[GGA-PBEsol] triclinic InHg2AgSe4 (space group P1, #1): volume = 28.2 Å³ per atom
[MACE-MPA-0 (machine-learned potential)] tetragonal NiPd4Mg5 (space group P4/mmm, #123) (remark: doubtful: it relaxed to a cell whose proportions differ from the given one's by over 8%; without LO-TO splitting): highest zone-center phonon frequency = 289 cm⁻¹
[r²SCAN] tetragonal InAu2Gd2 (space group P4/mbm, #127): density of states within about 0.2 eV of the Fermi level = 0.508 states/eV per atom, spin polarisation near the Fermi level = -12.16 %, shear modulus (Hill average) = 36.29 GPa, Young's modulus (Hill average) = 95.35 GPa, elastic constant C11 = 125.1 GPa, elastic constant C12 = 66.98 GPa
[HSE12s] tetragonal PtCo2FeN (space group P4/mmm, #123): net magnetic moment = 1.52 μB per atom